DFT results

HSE06 run on hexagonal La2O3 in P-3m1, interstitial Cu (remark: a lower state may be missing; this method missed its lab check on levels) finished: E_ZPL (electron capture, initial charge +2) = 3.94 eV, lattice relaxation energy for electron capture by the +2 charge state = 1.91 eV, mean phonon energy of the q → q − 1 electron-capture transition with q = +2 = 43 meV, classical electron capture barrier ΔEb (initial charge +2) = 0.54 eV, peak photon energy emitted if electron capture by the +2 charge state is radiative = 2.03 eV, full width at half maximum of the emission band at 300 K for electron capture at charge +2 = 0.82 eV
rev-vdW-DF2//r2SCAN+rVV10 run on Cl-substituted β-Si3N4(10-10) (2.3 N nm⁻² removed from the bare surface, 3 Cl added per N removed), reaction N(surface) + 3/2 Cl2(g) → 3 Cl(surface) + 1/2 N2(g), 1.32 nm² supercell (remark: not checked against measurements; a rebuilt layer, which a real surface needn't reach) finished: average reaction energy from zero to this coverage = -6.37 eV